Simulation summary

crystal & space group & functional & remark & formation energy [eV/atom] \\
\hline
monoclinic Ca$_{3}$NiCu & P2$_{1}$/m & PET-OMat-S (machine-learned potential) & - & -0.08 \\
tetragonal Nb$_{4}$Co$_{4}$Ga$_{2}$SbAs & I-4 & DFT (PBEsol) & - & -0.46 \\
orthorhombic TaMoSi & Ima2 & vdW-DF-cx & doubtful: it includes the strain energy of another functional's geometry & -0.44 \\
monoclinic Ag$_{2}$HgSiS$_{3}$Te & Cm & LAK & doubtful: it includes the strain energy of another functional's geometry & -0.35 \\
monoclinic Lu$_{4}$S$_{5}$O$_{3}$ & Cm & SCAN+rVV10 & doubtful: it includes the strain energy of another functional's geometry & -2.38 \\
TiSi2C3 & P3m1 & PET-MAD-S 1.6+D3(BJ) (machine-learned potential) & - & -0.27 \\
trigonal Ba$_{5}$Ta$_{4}$O$_{15}$ & P-3m1 & r2SCAN meta-GGA & - & -3.35 \\
Mg4Zr4ZnCd & Cmmm & MACE-MPA-0 (machine-learned potential) & - & -0.05 \\